Calculated properties

1. hydroxylated (101) face of α-cristobalite SiO2 with 4.9 OH nm⁻² present as single silanols, band of the O-H stretch of OH bonded to Hf and Si (one mode per cell) at the reacting site after the step Hf-O-H* + Ti(OMe)4 → Hf-O-Ti(OMe)3* + MeOH (earlier: HfCl4 binds at O-H and loses Cl as HCl, then H2O replaces the grafted group's Cl with OH, releasing HCl (three times)), in-plane cell area of 1.6 nm²: r²SCAN+rVV10 (remark: the product may have lower forms) d_avg of the bonds involved in the stretching mode 0.969 Å, bond-projected interatomic force constant in Cartesian coordinates 46.7 eV/Å²